Mn3O4F2 (space group P-1, #2)
functional: HSE
computed minimum vertical gap between the valence and conduction bands: 1.51 eV

Pd3Ba2As2 (space group P21/c, #14)
functional: r2SCAN+rVV10
magnitude of the As quadrupole coupling constant: 76.9 MHz
maximum arsenic nuclear quadrupole resonance (NQR) frequency: 42.5 MHz

YIrAl4 (space group Pmma)
functional: r²SCAN
Ir–Al nearest-neighbor distance: 2.37 Å
Y–Ir nearest-neighbor distance: 2.90 Å

SnCa8Ge2 (space group C2/m, #12)
functional: r²SCAN
density of states at the Fermi energy: 0.46 per eV per atom